DFT results

InAlSb2 [I-42d] by PBEsol -> energy relative to the P-4m2 structure -9.99 meV/atom